| formula | case | theory | remark | result |
|---|---|---|---|---|
| gas-phase ligand exchange AlH(CH3)2 + Si(CH3)3(N(CH3)2) → Al(N(CH3)2)(CH3)2 + SiH(CH3)3 | - | transition-state theory with Eckart tunneling on PBE0-D3(BJ)//ωB97X-D3(BJ) | not checked against measurements; overstated, as the saddle lies below the reactants | decadic logarithm of the reaction rate constant in cm³ per molecule per second at 100 °C in the high-pressure limit -15.0; decadic logarithm of the reaction rate constant in cm³ per molecule per second at 200 °C in the high-pressure limit -15.3; decadic logarithm of the reaction rate constant in cm³ per molecule per second at 300 °C in the high-pressure limit -15.5; decadic logarithm of the reaction rate constant in cm³ per molecule per second at 400 °C in the high-pressure limit -15.6 |
| gas-phase oxidative addition Rh(EtCp) + HF → RhH(EtCp)F | - | transition-state theory with Eckart tunneling on ωB97M-V//ωB97X-D3(BJ) | this method missed its lab check on rates; needs a change of spin, so may be far slower; another path, which needs no crossing of spins, may set the rate; may be far slower at low pressure | log10 of the singlet-channel high-pressure limiting rate coefficient in cm³ molecule⁻¹ s⁻¹ at 100 °C -16.8; log10 of the singlet-channel high-pressure limiting rate coefficient in cm³ molecule⁻¹ s⁻¹ at 200 °C -16.2; log10 of the singlet-channel high-pressure limiting rate coefficient in cm³ molecule⁻¹ s⁻¹ at 300 °C -15.7; log10 of the singlet-channel high-pressure limiting rate coefficient in cm³ molecule⁻¹ s⁻¹ at 400 °C -15.4 |
| the gas-phase ligand exchange SiBr(CH3)3 + Al(CH3)3 → Si(CH3)4 + Al(CH3)2Br | - | transition-state theory with Eckart tunneling on ωB97M-V//ωB97X-D3(BJ) | not checked against measurements | decadic logarithm of the reaction rate constant in cm³ per molecule per second at 100 °C in the high-pressure limit -28.6; decadic logarithm of the reaction rate constant in cm³ per molecule per second at 200 °C in the high-pressure limit -25.8; decadic logarithm of the reaction rate constant in cm³ per molecule per second at 300 °C in the high-pressure limit -23.9; decadic logarithm of the reaction rate constant in cm³ per molecule per second at 400 °C in the high-pressure limit -22.6 |
| reaction of WBr2F3 with HF to form WBrF4 and HBr in the gas phase | - | transition-state theory with Eckart tunneling on PBE0-D3(BJ)//ωB97X-D3(BJ) | the same calculation in ωB97M-V missed its lab check on rates; overstated, as the saddle lies below the reactants; strong spin-orbit coupling is left out | decadic logarithm of the reaction rate constant in cm³ per molecule per second at 100 °C in the high-pressure limit -12.1; decadic logarithm of the reaction rate constant in cm³ per molecule per second at 200 °C in the high-pressure limit -12.4; decadic logarithm of the reaction rate constant in cm³ per molecule per second at 300 °C in the high-pressure limit -12.6; decadic logarithm of the reaction rate constant in cm³ per molecule per second at 400 °C in the high-pressure limit -12.7 |
| the gas-phase protolysis WCl6 + CH3CH2OH → W(CH3CH2O)Cl5 + HCl | - | transition-state theory with Eckart tunneling on r²SCAN-D4//ωB97X-D3(BJ) (ωB97X-V for some structures) | the same calculation in ωB97M-V missed its lab check on rates; part of the path wasn't followed, so the barrier may be higher | decadic logarithm of the reaction rate constant in cm³ per molecule per second at 100 °C in the high-pressure limit -22.1; decadic logarithm of the reaction rate constant in cm³ per molecule per second at 200 °C in the high-pressure limit -20.4; decadic logarithm of the reaction rate constant in cm³ per molecule per second at 300 °C in the high-pressure limit -19.3; decadic logarithm of the reaction rate constant in cm³ per molecule per second at 400 °C in the high-pressure limit -18.5 |
| gas-phase formation of BBr2SiCl3 and HBr from BBr3 and SiHCl3 by silylation | - | transition-state theory with Eckart tunneling on CCSD(T)//ωB97X-D3(BJ) | not checked against measurements; its basis overbinds saddles with such heavy atoms, so the barrier is probably too low | decadic logarithm of the reaction rate constant in cm³ per molecule per second at 100 °C in the high-pressure limit -37.4; decadic logarithm of the reaction rate constant in cm³ per molecule per second at 200 °C in the high-pressure limit -32.7; decadic logarithm of the reaction rate constant in cm³ per molecule per second at 300 °C in the high-pressure limit -29.6; decadic logarithm of the reaction rate constant in cm³ per molecule per second at 400 °C in the high-pressure limit -27.3 |
| the gas-phase ligand exchange NbI5 + SiH(CH3)3 → NbHI4 + SiI(CH3)3 | - | transition-state theory with Eckart tunneling on PBE0-D3(BJ)//ωB97X-D3(BJ) | not checked against measurements | decadic logarithm of the reaction rate constant in cm³ per molecule per second at 100 °C in the high-pressure limit -19.2; decadic logarithm of the reaction rate constant in cm³ per molecule per second at 200 °C in the high-pressure limit -18.5; decadic logarithm of the reaction rate constant in cm³ per molecule per second at 300 °C in the high-pressure limit -18.0; decadic logarithm of the reaction rate constant in cm³ per molecule per second at 400 °C in the high-pressure limit -17.6 |
| gas-phase ligand exchange between PtH(CH3)(CO)2 and BH3 to form PtH2(CO)2 and BH2CH3 | - | transition-state theory with Eckart tunneling on r²SCAN-D4//ωB97X-D3(BJ) | not checked against measurements; overstated, as the saddle lies below the reactants | decadic logarithm of the reaction rate constant in cm³ per molecule per second at 100 °C in the high-pressure limit -13.3; decadic logarithm of the reaction rate constant in cm³ per molecule per second at 200 °C in the high-pressure limit -13.3; decadic logarithm of the reaction rate constant in cm³ per molecule per second at 300 °C in the high-pressure limit -13.3; decadic logarithm of the reaction rate constant in cm³ per molecule per second at 400 °C in the high-pressure limit -13.3 |
| SiH3N(CH3)2(g) + CH3SH(g) → SiH2(N(CH3)2)(SCH3)(g) + H2(g) | - | transition-state theory with Eckart tunneling on ωB97M-V//ωB97X-D3(BJ) | this method missed its lab check on rates | decadic logarithm of the reaction rate constant in cm³ per molecule per second at 100 °C in the high-pressure limit -37.3; decadic logarithm of the reaction rate constant in cm³ per molecule per second at 200 °C in the high-pressure limit -32.6; decadic logarithm of the reaction rate constant in cm³ per molecule per second at 300 °C in the high-pressure limit -29.5; decadic logarithm of the reaction rate constant in cm³ per molecule per second at 400 °C in the high-pressure limit -27.2 |
| reaction of TiF4 with CH3CH2OH to form Ti(CH3CH2O)F3 and HF in the gas phase | - | transition-state theory with Eckart tunneling on ωB97M-V//ωB97X-D3(BJ) | this method missed its lab check on rates | decadic logarithm of the reaction rate constant in cm³ per molecule per second at 100 °C in the high-pressure limit -16.7; decadic logarithm of the reaction rate constant in cm³ per molecule per second at 200 °C in the high-pressure limit -16.2; decadic logarithm of the reaction rate constant in cm³ per molecule per second at 300 °C in the high-pressure limit -15.8; decadic logarithm of the reaction rate constant in cm³ per molecule per second at 400 °C in the high-pressure limit -15.6 |
| gas-phase oxidative addition of SiHCl3 to PtCl2(CO) to form PtH(SiCl3)Cl2(CO) | - | transition-state theory with Eckart tunneling on CCSD(T)//ωB97X-D3(BJ) | the same calculation in ωB97M-V missed its lab check on rates; overstated, as the saddle lies below the reactants; may be far slower at low pressure; another path may be far faster; its basis overbinds saddles with such heavy atoms, so the barrier is probably too low | decadic logarithm of the reaction rate constant in cm³ per molecule per second at 100 °C in the high-pressure limit -11.3; decadic logarithm of the reaction rate constant in cm³ per molecule per second at 200 °C in the high-pressure limit -12.3; decadic logarithm of the reaction rate constant in cm³ per molecule per second at 300 °C in the high-pressure limit -12.8; decadic logarithm of the reaction rate constant in cm³ per molecule per second at 400 °C in the high-pressure limit -13.2 |
| gas-phase insertion reaction of SiF2 with Ti(CH3)Cl3 giving Ti(SiF2CH3)Cl3 | - | transition-state theory with Eckart tunneling on PBE0-D3(BJ)//ωB97X-D3(BJ) | the same calculation in ωB97M-V missed its lab check on rates; may be far slower at low pressure | decadic logarithm of the reaction rate constant in cm³ per molecule per second at 100 °C in the high-pressure limit -14.8; decadic logarithm of the reaction rate constant in cm³ per molecule per second at 200 °C in the high-pressure limit -14.7; decadic logarithm of the reaction rate constant in cm³ per molecule per second at 300 °C in the high-pressure limit -14.6; decadic logarithm of the reaction rate constant in cm³ per molecule per second at 400 °C in the high-pressure limit -14.6 |
| gas-phase protonolysis of the In–Cp bond in CpIn by HBr, giving InBr + CpH | - | transition-state theory with Eckart tunneling on PW6B95-D3(BJ)//ωB97X-D3(BJ) | the same calculation in ωB97M-V missed its lab check on rates | decadic logarithm of the reaction rate constant in cm³ per molecule per second at 100 °C in the high-pressure limit -16.6; decadic logarithm of the reaction rate constant in cm³ per molecule per second at 200 °C in the high-pressure limit -15.8; decadic logarithm of the reaction rate constant in cm³ per molecule per second at 300 °C in the high-pressure limit -15.3; decadic logarithm of the reaction rate constant in cm³ per molecule per second at 400 °C in the high-pressure limit -14.9 |
| the gas-phase protolysis Ta(CH3)3Cl2 + CH3OH → Ta(CH3O)(CH3)3Cl + HCl | - | transition-state theory with Eckart tunneling on r²SCAN-D4//ωB97X-D3(BJ) | the same calculation in ωB97M-V missed its lab check on rates | decadic logarithm of the reaction rate constant in cm³ per molecule per second at 100 °C in the high-pressure limit -15.6; decadic logarithm of the reaction rate constant in cm³ per molecule per second at 200 °C in the high-pressure limit -15.3; decadic logarithm of the reaction rate constant in cm³ per molecule per second at 300 °C in the high-pressure limit -15.0; decadic logarithm of the reaction rate constant in cm³ per molecule per second at 400 °C in the high-pressure limit -14.7 |
| gas-phase protolysis Ru(MeCp)2 + HCl → Ru(MeCp)Cl + MeCpH | MeCpH: 1-methylcyclopentadiene | transition-state theory with Eckart tunneling on ωB97M-V//ωB97X-D3(BJ) | this method missed its lab check on rates | decadic logarithm of the reaction rate constant in cm³ per molecule per second at 100 °C in the high-pressure limit -33.3; decadic logarithm of the reaction rate constant in cm³ per molecule per second at 200 °C in the high-pressure limit -28.8; decadic logarithm of the reaction rate constant in cm³ per molecule per second at 300 °C in the high-pressure limit -26.0; decadic logarithm of the reaction rate constant in cm³ per molecule per second at 400 °C in the high-pressure limit -24.1 |
| gas-phase ligand exchange between GeH2Cl2 and SiH4 to form GeH3Cl and SiH3Cl | - | transition-state theory with Eckart tunneling on PW6B95-D3(BJ)//ωB97X-D3(BJ) | not checked against measurements | decadic logarithm of the reaction rate constant in cm³ per molecule per second at 100 °C in the high-pressure limit -34.4; decadic logarithm of the reaction rate constant in cm³ per molecule per second at 200 °C in the high-pressure limit -29.8; decadic logarithm of the reaction rate constant in cm³ per molecule per second at 300 °C in the high-pressure limit -26.8; decadic logarithm of the reaction rate constant in cm³ per molecule per second at 400 °C in the high-pressure limit -24.6 |
| gas-phase oxidative addition of CH4 to Pt(CH3)2(CO)2 to form PtH(CH3)3(CO)2 | - | transition-state theory with Eckart tunneling on PBE0-D3(BJ)//ωB97X-D3(BJ) | the same calculation in ωB97M-V missed its lab check on rates; may be far slower at low pressure | decadic logarithm of the reaction rate constant in cm³ per molecule per second at 100 °C in the high-pressure limit -45.0; decadic logarithm of the reaction rate constant in cm³ per molecule per second at 200 °C in the high-pressure limit -38.2; decadic logarithm of the reaction rate constant in cm³ per molecule per second at 300 °C in the high-pressure limit -33.8; decadic logarithm of the reaction rate constant in cm³ per molecule per second at 400 °C in the high-pressure limit -30.6 |
| the gas-phase protolysis MoO2I2 + (CH3)2NNH2 → MoO2(CH3N(CH3)NH)I + HI | - | transition-state theory with Eckart tunneling on ωB97M-V//ωB97X-D3(BJ) | this method missed its lab check on rates | decadic logarithm of the reaction rate constant in cm³ per molecule per second at 100 °C in the high-pressure limit -17.0; decadic logarithm of the reaction rate constant in cm³ per molecule per second at 200 °C in the high-pressure limit -16.8; decadic logarithm of the reaction rate constant in cm³ per molecule per second at 300 °C in the high-pressure limit -16.6; decadic logarithm of the reaction rate constant in cm³ per molecule per second at 400 °C in the high-pressure limit -16.5 |
| vapor-phase exchange reaction [Pt(acac)2] + SiCl4 → [Pt(acac)Cl] + SiCl3OC(CH3)(CHC(CH3)(O)) | acac: acetylacetonate | transition-state theory with Eckart tunneling on PW6B95-D3(BJ)//ωB97X-D3(BJ) | not checked against measurements | decadic logarithm of the reaction rate constant in cm³ per molecule per second at 100 °C in the high-pressure limit -31.7; decadic logarithm of the reaction rate constant in cm³ per molecule per second at 200 °C in the high-pressure limit -28.3; decadic logarithm of the reaction rate constant in cm³ per molecule per second at 300 °C in the high-pressure limit -26.0; decadic logarithm of the reaction rate constant in cm³ per molecule per second at 400 °C in the high-pressure limit -24.3 |
| the gas-phase protolysis B(CH3)(OCH3)2 + CH3OH → B(OCH3)3 + CH4 | - | transition-state theory with Eckart tunneling on PW6B95-D3(BJ)//ωB97X-D3(BJ) | the same calculation in ωB97M-V missed its lab check on rates | decadic logarithm of the reaction rate constant in cm³ per molecule per second at 100 °C in the high-pressure limit -34.1; decadic logarithm of the reaction rate constant in cm³ per molecule per second at 200 °C in the high-pressure limit -30.2; decadic logarithm of the reaction rate constant in cm³ per molecule per second at 300 °C in the high-pressure limit -27.5; decadic logarithm of the reaction rate constant in cm³ per molecule per second at 400 °C in the high-pressure limit -25.6 |
| the gas-phase protolysis WHCp2Cl + HCl → WCp2Cl2 + H2 | - | transition-state theory with Eckart tunneling on PBE0-D3(BJ)//ωB97X-D3(BJ) | the same calculation in ωB97M-V missed its lab check on rates | decadic logarithm of the reaction rate constant in cm³ per molecule per second at 100 °C in the high-pressure limit -32.9; decadic logarithm of the reaction rate constant in cm³ per molecule per second at 200 °C in the high-pressure limit -28.6; decadic logarithm of the reaction rate constant in cm³ per molecule per second at 300 °C in the high-pressure limit -25.8; decadic logarithm of the reaction rate constant in cm³ per molecule per second at 400 °C in the high-pressure limit -23.8 |
| gas-phase abstraction Mo(PhMe)2 + CH3 → Mo(cyclo[C(CH2)CHCHCHCHCH])(PhMe) + CH4 | - | transition-state theory with Eckart tunneling on r²SCAN-D4//ωB97X-D3(BJ) | not checked against measurements | decadic logarithm of the reaction rate constant in cm³ per molecule per second at 100 °C in the high-pressure limit -17.2; decadic logarithm of the reaction rate constant in cm³ per molecule per second at 200 °C in the high-pressure limit -16.5; decadic logarithm of the reaction rate constant in cm³ per molecule per second at 300 °C in the high-pressure limit -16.0; decadic logarithm of the reaction rate constant in cm³ per molecule per second at 400 °C in the high-pressure limit -15.5 |
| reaction of Ti(OH)I3 with H2O to form Ti(OH)2I2 and HI in the gas phase | - | transition-state theory with Eckart tunneling on r²SCAN-D4//ωB97X-D3(BJ) | the same calculation in ωB97M-V missed its lab check on rates; a structure keeps a stray imaginary mode | decadic logarithm of the reaction rate constant in cm³ per molecule per second at 100 °C in the high-pressure limit -16.2; decadic logarithm of the reaction rate constant in cm³ per molecule per second at 200 °C in the high-pressure limit -15.6; decadic logarithm of the reaction rate constant in cm³ per molecule per second at 300 °C in the high-pressure limit -15.2; decadic logarithm of the reaction rate constant in cm³ per molecule per second at 400 °C in the high-pressure limit -14.8 |
| Ir(C2H4)(acac) + CH3OH → IrH(C2H4)(CH3O)(acac) (gas phase, oxidative addition) | acac: acetylacetonate | transition-state theory with Eckart tunneling on PW6B95-D3(BJ)//ωB97X-D3(BJ) | the same calculation in ωB97M-V missed its lab check on rates; overstated, as the saddle lies below the reactants; may be far slower at low pressure | decadic logarithm of the reaction rate constant in cm³ per molecule per second at 100 °C in the high-pressure limit -9.5; decadic logarithm of the reaction rate constant in cm³ per molecule per second at 200 °C in the high-pressure limit -10.3; decadic logarithm of the reaction rate constant in cm³ per molecule per second at 300 °C in the high-pressure limit -11.0; decadic logarithm of the reaction rate constant in cm³ per molecule per second at 400 °C in the high-pressure limit -11.5 |
| reaction of SnCl2 with PH3 to form Sn(PH2)Cl and HCl in the gas phase | - | transition-state theory with Eckart tunneling on PBE0-D3(BJ)//ωB97X-D3(BJ) | the same calculation in ωB97M-V missed its lab check on rates | decadic logarithm of the reaction rate constant in cm³ per molecule per second at 100 °C in the high-pressure limit -22.3; decadic logarithm of the reaction rate constant in cm³ per molecule per second at 200 °C in the high-pressure limit -20.3; decadic logarithm of the reaction rate constant in cm³ per molecule per second at 300 °C in the high-pressure limit -19.0; decadic logarithm of the reaction rate constant in cm³ per molecule per second at 400 °C in the high-pressure limit -18.0 |
| the gas-phase protolysis SiH2I2 + (CH3)3CNH2 → SiH2INHC(CH3)3 + HI | - | transition-state theory with Eckart tunneling on ωB97M-V//ωB97X-D3(BJ) | this method missed its lab check on rates | decadic logarithm of the reaction rate constant in cm³ per molecule per second at 100 °C in the high-pressure limit -15.6; decadic logarithm of the reaction rate constant in cm³ per molecule per second at 200 °C in the high-pressure limit -15.6; decadic logarithm of the reaction rate constant in cm³ per molecule per second at 300 °C in the high-pressure limit -15.6; decadic logarithm of the reaction rate constant in cm³ per molecule per second at 400 °C in the high-pressure limit -15.5 |
| gas-phase abstraction Pt(CH3)3Cp + CH3 → Pt(CH2)(CH3)2Cp + CH4 | - | transition-state theory with Eckart tunneling on r²SCAN-D4//ωB97X-D3(BJ) | not checked against measurements | decadic logarithm of the reaction rate constant in cm³ per molecule per second at 100 °C in the high-pressure limit -17.1; decadic logarithm of the reaction rate constant in cm³ per molecule per second at 200 °C in the high-pressure limit -16.4; decadic logarithm of the reaction rate constant in cm³ per molecule per second at 300 °C in the high-pressure limit -15.9; decadic logarithm of the reaction rate constant in cm³ per molecule per second at 400 °C in the high-pressure limit -15.5 |
| gas-phase ligand exchange Ir(Me-amd)(CO)2 + Al(CH3)3 → Ir(CH3)(CO)2 + Al(Me-amd)(CH3)2 | Me-amd: N,N'-dimethylacetamidinate | transition-state theory with Eckart tunneling on PBE0-D3(BJ)//ωB97X-D3(BJ) | not checked against measurements; one step's saddle wasn't found in DFT; overstated, as the saddle lies below the reactants; the pair may be trapped as a complex | decadic logarithm of the reaction rate constant in cm³ per molecule per second at 100 °C in the high-pressure limit -13.6; decadic logarithm of the reaction rate constant in cm³ per molecule per second at 200 °C in the high-pressure limit -13.9; decadic logarithm of the reaction rate constant in cm³ per molecule per second at 300 °C in the high-pressure limit -14.3; decadic logarithm of the reaction rate constant in cm³ per molecule per second at 400 °C in the high-pressure limit -14.4 |
| protolysis reaction RhCl3(g) + CH3C(O)OH(g) → Rh(CH3C(O)O)Cl2(g) + HCl(g) | - | transition-state theory with Eckart tunneling on CCSD(T)//ωB97X-D3(BJ) | the same calculation in ωB97M-V missed its lab check on rates; a ground state's spin is unsure; needs a change of spin, so may be far slower; overstated, as the saddle lies below the reactants; its basis overbinds saddles with such heavy atoms, so the barrier is probably too low | log10 of the singlet-channel high-pressure limiting rate coefficient in cm³ molecule⁻¹ s⁻¹ at 100 °C -11.3; log10 of the singlet-channel high-pressure limiting rate coefficient in cm³ molecule⁻¹ s⁻¹ at 200 °C -12.1; log10 of the singlet-channel high-pressure limiting rate coefficient in cm³ molecule⁻¹ s⁻¹ at 300 °C -12.6; log10 of the singlet-channel high-pressure limiting rate coefficient in cm³ molecule⁻¹ s⁻¹ at 400 °C -12.9 |
| gas-phase reaction MoCp2 + Si(NH2)(OSiH3)3 → MoH(NHSi(OSiH3)3)Cp2 | second reactant: a molecular model of an amino group on oxide; surface modeled: silicon oxynitride | transition-state theory with Eckart tunneling on r²SCAN-D4//ωB97X-D3(BJ) | not checked against measurements; needs a change of spin, so may be far slower; another path, which needs no crossing of spins, may set the rate | log10 of the singlet-channel high-pressure limiting rate coefficient in cm³ molecule⁻¹ s⁻¹ at 100 °C -21.2; log10 of the singlet-channel high-pressure limiting rate coefficient in cm³ molecule⁻¹ s⁻¹ at 200 °C -20.6; log10 of the singlet-channel high-pressure limiting rate coefficient in cm³ molecule⁻¹ s⁻¹ at 300 °C -20.1; log10 of the singlet-channel high-pressure limiting rate coefficient in cm³ molecule⁻¹ s⁻¹ at 400 °C -19.7 |
| gas-phase abstraction Ni(Me-amd)2 + H → Ni(CH3NC(CH2)NCH3)(Me-amd) + H2 | Me-amd: N,N'-dimethylacetamidinate | transition-state theory with Eckart tunneling on PBE0-D3(BJ)//ωB97X-D3(BJ) | not checked against measurements | decadic logarithm of the reaction rate constant in cm³ per molecule per second at 100 °C in the high-pressure limit -13.0; decadic logarithm of the reaction rate constant in cm³ per molecule per second at 200 °C in the high-pressure limit -12.5; decadic logarithm of the reaction rate constant in cm³ per molecule per second at 300 °C in the high-pressure limit -12.2; decadic logarithm of the reaction rate constant in cm³ per molecule per second at 400 °C in the high-pressure limit -11.9 |
| reaction of Sn(CH3)3Cl with HCl to form Sn(CH3)2Cl2 and CH4 in the gas phase | - | transition-state theory with Eckart tunneling on CCSD(T)//ωB97X-D3(BJ) | the same calculation in ωB97M-V missed its lab check on rates; its basis overbinds saddles with such heavy atoms, so the barrier is probably too low | decadic logarithm of the reaction rate constant in cm³ per molecule per second at 100 °C in the high-pressure limit -25.9; decadic logarithm of the reaction rate constant in cm³ per molecule per second at 200 °C in the high-pressure limit -23.3; decadic logarithm of the reaction rate constant in cm³ per molecule per second at 300 °C in the high-pressure limit -21.5; decadic logarithm of the reaction rate constant in cm³ per molecule per second at 400 °C in the high-pressure limit -20.3 |